## HgMgS2 (P-4m2, tetragonal), (001) surface plane
r²SCAN+rVV10 results
remark: may be polar
E_surf: 1.7 J m⁻²